At the PET-OMat-S (machine-learned potential) level, Rb$_{\mathrm{Cs}}$ (site 2 of 2) in Cs$_{2}$GeSe$_{4}$ in C2/m (1 in 12) shows a substitution energy E$_{sub}$ of 0.17 eV. According to BEEF-vdW, Hg substituting for Al (site 1 of 3) in Y2Au3Al4Sn in C222 (1 in 12) has a DOS within ~0.4 eV of E$_{F}$ of 0.365 states/eV per atom. According to r2SCAN meta-GGA, Hf$_{\mathrm{Nb}}$ in Sc$_{2}$NbSi$_{2}$ in P4/mbm (1 in 6) has a substitution energy E$_{sub}$ of -0.11 eV. According to vdW-DF-C09, the (100) surface of LaCoPO in P4/nmm (5.8 Å film) has a DOS within ~0.2 eV of E$_{F}$ of 0.330 states/eV per atom and a largest on-site spin moment of 0.001 μ_B.